First-principles data

bare (110) face of tungsten, reaction Mo(CO)6 → Mo(CO)5* + CO* at a full inhibitor layer of iodoethane (bound by EtI → C2H4* + I* + ½ H2; 2.7 per nm²), less one molecule per cell,, 1.48 nm² surface unit cell | optB88-vdW//r2SCAN+rVV10 (remark: not checked against measurements; other bonds change too; the inhibitors move aside, over an unknown barrier; the reference layer relaxed to a lower form) | final-state energy with products adsorbed, relative to reactants at infinite separation: -3.44 eV
MoCl5(ads) → MoCl4(ads) + Cl(ads) on hexagonal MoSi2(10-11) (Si termination) | RPBE//rev-vdW-DF2 (remark: this method puts whole depositions too far uphill; the surface itself rearranges) | ΔE of reaction with adsorbates at infinite separation: -0.67 eV
decomposition of adsorbed SiH3N(C(CH3)(NCH3))(CH3) to adsorbed SiH2N(C(CH3)(NCH3))(CH3) and an adsorbed hydrogen atom on the silicon-terminated (111) surface of CoSi2 | RPBE//rev-vdW-DF2 (remark: not checked against measurements) | ΔE of reaction with adsorbates at infinite separation: -1.52 eV
surface decomposition of COH* to CO* + H* on the Si termination of Mo5Si3(110) | optB88-vdW//rev-vdW-DF2 (remark: not checked against measurements) | ΔE of reaction with adsorbates at infinite separation: -0.86 eV
the reaction Ti(C2H4)F3* → TiF3* + C2H4* on Al-terminated γ-TiAl(110) | RPBE//rev-vdW-DF2 (remark: this method puts whole depositions too far uphill; may include the slab's own magnetism) | ΔE of reaction with adsorbates at infinite separation: 0.85 eV
the reaction HCHO* → CH2* + O* on Al/Sc-terminated Al3Sc(111) | optB88-vdW//rev-vdW-DF2 (remark: not checked against measurements) | ΔE of reaction with adsorbates at infinite separation: -2.02 eV
elementary step CH2NCH2* → CH2N* + CH2* on TiN(100) with mixed N/Ti termination | rev-vdW-DF2 (remark: not checked against measurements) | ΔE of reaction with adsorbates at infinite separation: 1.09 eV
the reaction RhH(CO)4* + O* → RhH(CO)3* + CO2* on Rh(111) | rev-vdW-DF2 (remark: this method puts whole depositions too far uphill; a bond is so stretched that an adsorbate may be little more than its pieces) | ΔE of reaction with adsorbates at infinite separation: -0.17 eV
CH2OH* dissociation to CH2* and OH* on the silicon-terminated (021) surface of C49-phase TiSi2 (a < c < b setting) | rev-vdW-DF2 (remark: not checked against measurements) | ΔE of reaction with adsorbates at infinite separation: -1.22 eV
transfer of the cyclo-C(CHCH3)CHCHCHCHCH ligand from the Mo adatom of Mo(cyclo-C(CHCH3)CHCHCHCHCH)* to the Mo(111) surface | optB88-vdW//rev-vdW-DF2 (remark: this method puts whole depositions too far uphill) | ΔE of reaction with adsorbates at infinite separation: 0.25 eV
a-Si3N4 surface bearing 4.3 NH2 groups and 4.3 NH groups per nm², reaction Ru(PhEt)(Et-chd) → Ru(PhEt)* + Et-chd (Ru(PhEt)(Et-chd) = (1-ethyl-1,4-cyclohexadiene)(ethylbenzene)ruthenium) at a full inhibitor layer of acetic acid (bound by AcOH + NH2* → C2H3O2* + NH3; 4.3 per nm²), less one molecule per cell,, 1.16 nm² surface unit cell | HSE06-D3(BJ)//r2SCAN+rVV10 (remark: not checked against measurements; its edge-sharing tetrahedra may be unusually reactive; one patch of a glass that a learned potential made; the separated products may be too high; the slab has a lower form) | ΔE, separated reactants → separated products: 1.82 eV
CH3CHC(a) → CH2CHC(a) + H(a) on the Ni(111) facet | RPBE//rev-vdW-DF2 (remark: not checked against measurements) | ΔE of reaction with adsorbates at infinite separation: 0.43 eV
otherwise H-terminated Si(001)-(2×1) with rebonded SB steps, reaction Si2H6(g) → Si2H5* + H* (dissociative adsorption) at the two atoms of the upper terrace's last dimer (bare Si and bare Si), surface cell area 4.73 nm² | HSE06-D3(BJ)//r2SCAN+rVV10 with a ωB97M-V cluster correction (remark: not checked against measurements; a bare dimer is flat rather than buckled in some state) | reaction energy ΔE, separated reactants → product: -2.52 eV
reaction CoCp(CO)* → Co(Cp)* + CO* on Al/Co-terminated CoAl(110) | RPBE//rev-vdW-DF2 (remark: this method puts whole depositions too far uphill; may include the slab's own magnetism) | ΔE of reaction with adsorbates at infinite separation: -0.76 eV
hydroxylated ZrO2(-111) in the monoclinic phase, with 4.5 bridging OH/nm², reaction OH* + EtOH → OEt* + H2O (EtOH = ethanol), 1.33 nm² surface unit cell | ωB97M-V//r2SCAN+rVV10 (remark: not checked against measurements) | final-state energy with products adsorbed, relative to reactants at infinite separation: -1.38 eV | ΔE, separated reactants → separated products: -0.09 eV | desorption energy of the gaseous by-product: 1.30 eV
amorphous InGaZnO4 surface bearing 6.9 OH groups per nm², reaction O-H* + Hf(NMe2)4 → O-Hf(NMe2)3* + HNMe2 (Hf(NMe2)4 = tetrakis(dimethylamido)hafnium), 1.16 nm² surface unit cell | optB88-vdW//r2SCAN+rVV10 (remark: not checked against measurements; one patch of a glass that a learned potential made; the slab has a lower form) | final-state energy with products adsorbed, relative to reactants at infinite separation: -2.95 eV | ΔE, separated reactants → separated products: -1.98 eV | ΔE_r for non-interacting reactants going to non-interacting products, with the surface annealed: -2.06 eV | desorption energy of the gaseous by-product: 0.97 eV
dissociation step *CCHCHC(C)CCHO → *CCHCHC(C)C + *HCO on the (0001) facet of Ru | optB88-vdW//rev-vdW-DF2 (remark: not checked against measurements) | ΔE of reaction with adsorbates at infinite separation: 0.23 eV
CH3CH2C(O)CHCCC(a) → CH3CHC(O)CHCCC(a) + H(a) on the Ir(211) facet | r2SCAN+rVV10//rev-vdW-DF2 (remark: not checked against measurements) | ΔE of reaction with adsorbates at infinite separation: -0.65 eV
bare (111) face of copper, reaction [C4H10O3P]* + HfCp(NMe2)3 → NMe2* + [C4H10O3P]Hf(C5H5)(NMe2)2* (HfCp(NMe2)3 = (cyclopentadienyl)tris(dimethylamido)hafnium) at a full inhibitor layer of butylphosphonic acid (bound by BuPO3H2 → PC4H10O3* + ½ H2; 5.4 per nm²), 1.48 nm² surface unit cell | r2SCAN+rVV10 (remark: not checked against measurements; a product has no bond to the surface, and might desorb; a surface atom is drawn up, over an unknown barrier) | final-state energy with products adsorbed, relative to reactants at infinite separation: 0.70 eV
the reaction SiClI2* → SiI2* + Cl* on Ru/Si-terminated CsCl-type RuSi(110) | rev-vdW-DF2 (remark: not checked against measurements) | ΔE of reaction with adsorbates at infinite separation: 0.85 eV
a-Al2O3 surface terminated by OH (7.2 nm⁻²), with Ru(PhEt)(Et-chd) anchored through Ru to the O of a surface O-H group whose H has moved to the Et-chd ligand, reaction Ru(PhEt)(Et-chd·H)* + H2 → RuH(PhEt)* + Et-chd·H2, 1.11 nm² surface unit cell | HSE06-D3(BJ)//r2SCAN+rVV10 (remark: not checked against measurements; one patch of a glass that a learned potential made; the slab has a lower form) | final-state energy with products adsorbed, relative to reactants at infinite separation: -1.26 eV | ΔE, separated reactants → separated products: -1.29 eV | desorption energy of the gaseous by-product: -0.03 eV
the reaction SiH3Br* → SiH3* + Br* on Si-terminated Mo3Si(110) | RPBE//rev-vdW-DF2 (remark: not checked against measurements) | ΔE of reaction with adsorbates at infinite separation: 0.08 eV
wz-CoO(0001) with 5.7 bridging OH nm⁻², as a model of the native oxide on cobalt, reaction Ru(EtCp)2 → C14H17Ru* + H* (by C-H scission, and then H2O leaves to the gas, taking the surface's OH with it; Ru(EtCp)2 = bis(ethylcyclopentadienyl)ruthenium), 1.40 nm² surface unit cell | HSE06-D3(BJ)//r2SCAN+rVV10 (remark: not checked against measurements; other bonds change too) | final-state energy with products adsorbed, relative to reactants at infinite separation: -0.74 eV | ΔE, separated reactants → separated products: 0.72 eV | desorption energy of the gaseous by-product: 1.46 eV
Cl-covered Ge(001)-2×1, reaction Si (second layer) + Ge (top layer) → Si (top layer) + Ge (second layer) (direct exchange between the top two layers; the two bonded atoms swap places directly, with no adatom or vacancy to help), 2.56 nm² cell | RPBE//r2SCAN+rVV10 (remark: not checked against measurements) | energy of the products relative to the reactants: -0.33 eV